Computed values

Sn2GePb9 (P3m1) / GGA-PBEsol / formation energy: 0.31 eV per atom
CdInBiTe (R3m) / r2SCAN+D3(BJ) (remark: doubtful: it includes the strain energy of another functional's geometry) / formation energy: -0.26 eV per atom
V8Pt (I4/mmm) / HSE / formation energy: -0.26 eV per atom
YNiRh (P-6m2) / HSE / formation energy: -0.60 eV per atom
Au10SnGe (P-1) / LDA / formation energy: 0.01 eV per atom
ZnN2F2 (C2/m) / rVV10 / formation energy: -1.41 eV per atom
TaV3WRu (Imm2) / GGA-PBEsol / formation energy: -0.18 eV per atom
WMoRu3Rh3 (Amm2) / PET-OMAD-S (machine-learned potential) / formation energy: -0.20 eV per atom
Pb4S3Se (Pmmn) / LDA (remark: doubtful: it includes the strain energy of another functional's geometry) / formation energy: -0.45 eV per atom
BaMg2Au2 (I4/mmm) / GGA-PBEsol / formation energy: -0.60 eV per atom
Ti3Ir2CuGaAl2 (Amm2) / GAM / formation energy: -0.57 eV per atom
TeAsBr (P63mc) / MACE-MPA-0+D3(BJ) (machine-learned potential) / formation energy: -0.33 eV per atom
VPd2Ag (P4/mmm) / LAK (remark: doubtful: it includes the strain energy of another functional's geometry) / formation energy: -0.06 eV per atom
TiTa3 (P4/mmm) / HSE (remark: doubtful: it includes the strain energy of another functional's geometry) / formation energy: 0.08 eV per atom
ZnCd3In2P2N8 (P1) / r2SCAN+D4 (remark: doubtful: it includes the strain energy of another functional's geometry) / formation energy: -0.31 eV per atom
La2YF3Br6 (C2/m) / rev-vdW-DF2 / formation energy: -2.87 eV per atom
Ti2Zn2InGa (P-6m2) / GGA-PBEsol / formation energy: -0.24 eV per atom
Ga5B3Sb8 (R3m) / GGA-PBEsol / formation energy: 0.22 eV per atom
KCuF2 (R-3m) / r²SCAN / formation energy: -2.08 eV per atom
CoAu (P4/nmm) / AM05 (remark: doubtful: it includes the strain energy of another functional's geometry) / formation energy: 0.16 eV per atom
HfZr4S3Se7 (P3m1) / HSE06+D3(BJ) / formation energy: -1.64 eV per atom
V2CAsP (P2/m) / rVV10 / formation energy: -0.32 eV per atom
Y5Ag (P4/mmm) / HSE (remark: doubtful: it includes the strain energy of another functional's geometry) / formation energy: -0.06 eV per atom
Ti3Rh (Cmcm) / GGA-PBEsol / formation energy: -0.45 eV per atom
Sn2Ge7CSi2 (P1) / HSE (remark: doubtful: it includes the strain energy of another functional's geometry) / formation energy: 0.23 eV per atom
Ta3Mo4 (R-3m) / HSE (remark: doubtful: it includes the strain energy of another functional's geometry) / formation energy: -0.22 eV per atom
Cs2NaWF6 (Fm-3m) / LDA (remark: doubtful: it includes the strain energy of another functional's geometry) / formation energy: -2.58 eV per atom
Li2AgAuTiS4 (I222) / GGA-PBEsol / formation energy: -0.92 eV per atom
Pb2CdSSe2 (P-3m1) / LDA / formation energy: -0.53 eV per atom
SnZn4Te5 (Imm2) / HSE / formation energy: -0.46 eV per atom
RbLiHgTe2 (I-4m2) / GGA-PBEsol / formation energy: -0.75 eV per atom
Ta4ON (I-4m2) / r²SCAN / formation energy: -1.10 eV per atom